First-principles data

With HSE06, we obtain for HfZr2Co3Zn3In3 in Imm2 (+0.5% biaxial strain in the (001) plane) (remark: doubtful: the gap is so narrow that the bands may be crossed or inverted) a calculated energy band gap of 0.13 eV.

With evGW0@r2SCAN, we obtain for orthorhombic ordered In$_{0.4}$Ga$_{0.4}$Al$_{0.2}$Sb in Imm2, #44 a calculated E$_g$^dir of 0.973 eV.

With r2SCAN, we obtain for PbFCl-type LaSeF in P4/nmm a lowest zone-center optical phonon frequency (negative if imaginary) of 83.83 1/cm, a lattice thermal conductivity (κ$_{xx}$ + κ$_{yy}$ + κ$_{zz}$)/3 at 300 K of 4.098 W/m·K, a κ$_{lat}$ ⊥ c at 300 K of 4.313 W/m·K, a c-axis component of the lattice thermal conductivity tensor at 300 K of 3.667 W/m·K and a κ$_l$,avg (300 K, no isotope scattering) of 4.135 W/m·K.

Calculations on rhombohedral Sn$_2$AsSe in R$\bar{3}$m, #166 with PBEsol yield an ab-plane electron-phonon resistivity at 300 K of 35.07 uOhm cm, a phonon resistivity ρ$_{ph}$ parallel to c at T = 300 K of 41.74 uOhm cm, a total EPC strength λ of 1.171 and a 300 K electron mean free path of 2.952 nm.

With vdW-DF-cx, we obtain for orthorhombic In$_2$Al$_3$As$_3$Bi$_2$ in Imm2, #44 an average DOS within approximately ±0.2 eV of the Fermi level of 0.078 states/eV per atom.

Calculations on cubic ZrAuGa in F$\bar{4}$3m, #216 with PET-OMat-S (machine-learned potential) yield a formation energy from the elements of -0.57 eV/atom.

Calculations on tetragonal Li$_2$HgBr$_4$ in P$\bar{4}$2m, #111 with r2SCAN+D3(BJ)-ATM yield a low-frequency dielectric constant of 7.4.

Calculations on GaInAsBi in P3m1 with PBEsol+D3(BJ) (remark: doubtful: it includes the strain energy of another functional's geometry) yield a formation energy from the elements of 0.03 eV/atom.

Calculations on monoclinic ordered W$_{0.5}$Mo$_{0.5}$S$_{1.5}$Se$_{0.5}$ in Cm, #8 with r2SCAN+D3(BJ)-ATM+SOC yield a calculated energy band gap of 1.00 eV.

Calculations on tetragonal HfMnPt$_2$ in I4/mmm, #139 with SevenNet-l3i5 (machine-learned potential) yield a formation energy from the elements of -0.84 eV/atom.

With r2SCAN+rVV10, we obtain for Ge6SSeTe4 in P3m1 (-2% (0001) biaxial strain) an ε$_⊥$ (normal to the (0001) plane) of 2.677 %.

Calculations on tetragonal LaGa$_2$Al$_2$ in I4/mmm, #139 with PBEsol yield a product of resistivity and electron mean free path along the c direction of 10.17 10⁻¹⁶ Ω m².

With r2SCAN, we obtain for tetragonal ZrTa$_3$C$_4$ in I4/mmm, #139 an average DOS within approximately ±0.2 eV of the Fermi level of 0.282 states/eV per atom.

With PET-MAD-S 1.6 (machine-learned potential), we obtain for trigonal SrPbWO$_6$ in P312, #149 an atomic volume of 15.1 Å3/atom.

As measured, GaP0.2As0.8 (alloy, F-43m) has a band gap of 1.67 eV (polycrystal, 1e+17 carriers per cm³, 300 K, direct, electroreflectance). Calculations on Ga5PAs4 in I-4m2 (-1.6% biaxial strain in the (001) plane) with HSE06 yield a calculated energy band gap of 1.64 eV.

Calculations on tetragonal Ba$_2$SbZnN in P4/mmm, #123 with optB88-vdW yield an isotropic shear modulus μ (Hill approximation) of 24.27 GPa, a polycrystalline Young's modulus (Hill) of 61.82 GPa, a C$_{11}$ of 88.61 GPa, a C$_{12}$ of 20.28 GPa, a C$_{13}$ of 24.68 GPa and a C$_{33}$ of 93.11 GPa.